Simulation summary

TaPt8 (I4/mmm, No. 139), +0.8% uniaxial strain parallel to [100] | EAM (force field) (remark: without LO-TO splitting) | top zone-centre optical mode: 144 cm^-1
KPbIrH6 (F-43m, No. 216) | DFT (PBEsol) (remark: without LO-TO splitting) | top zone-centre optical mode: 1985 cm^-1
Al5P3As2 (Imm2, No. 44) | DFT (PBEsol) | harmonic average of the effective mass of holes over crystal directions: 0.408 m_e | polycrystalline shear modulus in the Voigt-Reuss-Hill approximation: 43.20 GPa | E_Hill: 110.0 GPa | νH: 0.273 | empirically predicted hardness HV: 6.523 GPa
Sn3SiGe4 (Pmm2, No. 25), at 1.5 GPa | DFT (PBEsol) | density of states within about 0.2 eV of the Fermi energy: 0.077 states/eV per atom
Ag2ZnSiS4 (I-4, No. 82) | r²SCAN+SOC | electron band mass: 0.22 m_e
InAlPAs (P3m1, No. 156) | r²SCAN+D4 | relative permittivity εr (electronic contribution, averaged over directions): 8.885 | static refractive index n(0) averaged over directions: 2.981
H2P2ZrO6 (P-3m1) | DFT-LDA | computed band gap: 4.31 eV
Ca4TeSIBr (P2/m, No. 10) | HSE06 hybrid DFT | incompressibility: 29 GPa